Formula	Symmetry	System	Functional	Calculated largest energy gap near the Fermi level [eV]	Calculated electronic gap between occupied and empty levels [eV]
orthorhombic VCu3S2Te2	Cmm2	neutral Cu monovacancy (site 1 of 2), calculated in a cell of 32 atoms	HSE06 hybrid DFT	1.133	0.000
orthorhombic LaPS	Pnma	Sb substituting for P, 1/8 substitution	GAM	0.529	0.529
monoclinic Al6P2As3Sb	Pm	-	B3PW91	1.860	1.860
orthorhombic IrPTe	Pca21	As substituting for P, 1/8 substitution	HSE06 hybrid DFT	1.373	1.373